Q: What does GGA-PBE give for Ba substituting for Rb in RbAu (Pm-3m) (3.7% Ba)?
A: The calculated largest spacing between adjacent energy levels near the Fermi level is 0.352 eV and the calculated energy gap between occupied and unoccupied states is 0.000 eV.